Compound, Symmetry, Method, Remark, E_f [eV per atom], measured
LaSiO, R-3m, SevenNet-0 (machine-learned potential), -, -2.12, -
CdK2H4, I4/mmm, SevenNet-0 (machine-learned potential), -, -0.13, -
rocksalt MgS, Fm-3m, DFT (LDA), -, -1.60, "formation enthalpy = -346 kJ/mol, or -1.793 eV/atom (298.15 K)"
Sn4AgPd, P4/mmm, hybrid DFT (HSE06), -, -0.16, -
CoTiC2, P4/nmm, revTPSS, doubtful: it includes the strain energy of another functional's geometry, -0.29, -
Sn2MoSe3Te3, P3m1, SCAN+rVV10, -, -0.15, -
Li2SiF6, P321, hybrid DFT (HSE06), doubtful: it includes the strain energy of another functional's geometry, -3.28, "formation enthalpy = -688.1 kcal/mol, or -3.315 eV/atom (298 K)"
ZnTiLa2As2O2, P-4m2, DFT (PBEsol), -, -1.96, -
NbGa4O8, C2/m, DFT (PBEsol), -, -2.11, -
NbW, R-3m, SCAN, doubtful: it includes the strain energy of another functional's geometry, 0.45, -
InGaF6, R-3, SevenNet-l3i5 (machine-learned potential), -, -2.62, -
NbW2S5Te, P3m1, SCAN+rVV10, -, -0.83, -